Calculated properties

Calculations on the Hf$_5$Si$_3$(10$\bar{1}$1)/HfS$_2$(0001) interface with r²SCAN+rVV10 (remark: this method failed a lab check: work of separation) yield a W$_{sep}$ of 1.35 J m-2. With r²SCAN+rVV10, we obtain for the δ-NbN(100)/YPO$_4$(110) interface (remark: this method failed a lab check: work of separation) a W$_{sep}$ of 0.97 J m-2. Calculations on the ZnSiAs$_2$(100)/hexagonal CuAlO$_2$(10$\bar{1}$0) interface with r²SCAN+rVV10 yield a W$_{sep}$ of 0.78 J m-2, a shortest interfacial contact distance of 2.11 angstrom and an interface dipole barrier of 0.40 eV. Calculations on P-1 HfZrO4(101) [baddeleyite (-101)] on Pna21 MgGeN2(100) with r²SCAN+rVV10 yield a W$_{sep}$ of 2.25 J m-2, a shortest interfacial contact distance of 1.82 angstrom and an interface dipole barrier of 0.38 eV. Calculations on Pb(001) on CaMoO4(112) (scheelite structure) with r²SCAN+rVV10 (remark: this method failed a lab check: a work of adhesion's change between two substrates) yield a W$_{sep}$ of 0.36 J m-2, a min(W$_{sep}$, 2γ_metal) of 0.36 J m-2 and a contact angle θ of 103 °. Calculations on the BeSe(110)/SrZnF$_4$(112) interface with r²SCAN+rVV10 yield a W$_{sep}$ of 1.13 J m-2, a shortest interfacial contact distance of 1.53 angstrom and an interface dipole barrier of 0.79 eV. Calculations on P63/mmc Ti(0001) on P-3m1 BaMg2Bi2(0001) with r²SCAN+rVV10 (remark: this method failed a lab check: work of separation) yield a W$_{sep}$ of 1.94 J m-2. Calculations on the Ta(100)/ScS(100) interface with r²SCAN+rVV10 yield a W$_{sep}$ of 2.04 J m-2, a shortest interfacial contact distance of 2.49 angstrom and a work function difference (film minus the substrate) of 1.12 eV. Calculations on R-3m BaSiF6(11-20) on R-3m RbDyO2(0001) with r²SCAN+rVV10 yield a W$_{sep}$ of 0.21 J m-2, a shortest interfacial contact distance of 2.89 angstrom and an interface dipole barrier of 0.13 eV. With r²SCAN+rVV10, we obtain for the AlSb(111)B/InP(111)A interface, lattice match 3 a W$_{sep}$ of 2.34 J m-2, a shortest interfacial contact distance of 2.39 angstrom and an interface dipole potential step of 0.50 eV. With r²SCAN+rVV10, we obtain for Tl(0001)/KBr(110) (rock salt type) (remark: this method failed a lab check: a work of adhesion's change between two substrates) a W$_{sep}$ of 0.27 J m-2, a min(W$_{sep}$, 2γ_metal) of 0.27 J m-2 and a contact angle θ of 115 °. With r²SCAN+rVV10, we obtain for CoAl(110)/BaF$_2$(110) (fluorite type) (remark: this method failed a lab check: a work of adhesion's change between two substrates) a W$_{sep}$ of 0.40 J m-2, a min(W$_{sep}$, 2γ_metal) of 0.40 J m-2 and a contact angle θ of 148 °.